When the tetragonal CaPt2Ga2(100) surface [P4/nmm, tetragonal] (6.1 Å thin film) is calculated with r2SCAN, the computed band gap is 0.00 eV.